{"compound": "amorphous In-Ga-Zn oxide (In:Ga:Zn = 5:1:3)", "system": "Zn atom (neighbours O at 1.89, 2.03 and 2.24 Å; nearest metal Zn at 2.93 Å; 1.79 Å from the defect) with the most spin in its sphere at an O vacancy (charge +1; the missing O was bonded to 3 In and 1 Zn; nearest metals Zn at 1.8 Å, In at 2.2 Å, In at 2.3 Å, In at 2.5 Å and In at 3.6 Å)", "method": "HSE06 on r2SCAN geometries", "remark": "not checked against measurements; a learned potential made the glass; it may ionize in a larger cell; the isotropic part lacks core polarization; this form is never the stable one in HSE06", "A_iso(⁶⁷Zn) [MHz]": 393, "smallest-magnitude principal component of the zinc-67 hyperfine interaction [MHz]": 384, "⁶⁷Zn hyperfine coupling Ayy (intermediate-magnitude principal value) [MHz]": 386, "⁶⁷Zn hyperfine coupling Azz (largest-magnitude principal value) [MHz]": 410}
{"compound": "Al in place of one Ru atom 2.1 Å below the Al/Ru-terminated RuAl(110) surface", "method": "rev-vdW-DF2", "remark": "this method missed its lab check on pure metals", "energy to replace one ruthenium atom with aluminum using the elemental solids as reservoirs [eV]": -0.36, "segregation energy E_seg with respect to the same type of site at a depth of 4.2 Å (negative if this site is favoured) [eV]": -0.66}